Formula & Case & Functional & Remark & Shortest bond length between an O atom of the adsorbate and an Ta atom of the surface [Å] & Largest Δd(C-O) on adsorption [Å] & Largest Δd(C-H) on adsorption [Å] & Largest Δd(O-H) on adsorption [Å] \\
\hline
MeOH adsorbed on amorphous Ta2O5 with 4.7 OH per nm² & coverage 0.79 per nm², intact & r²SCAN+rVV10 & one small patch, and a learned potential made the glass; the surface is metastable, as it has a lower form & 2.32 & 0.026 & -0.009 & 0.005 \\